Within ωB97M-V on a saddle from the learned potential OrbMol-v2, the gas-phase ligand exchange Ti(N(CH3)2)2Cl2 + Zn(C2H5)2 → Ti(N(CH3)2)2(C2H5)Cl + Zn(C2H5)Cl (remark: not checked against measurements; DFT didn't confirm this saddle) is found to have a singlet TS electronic energy with respect to the isolated reactants of -15.1 kJ/mol.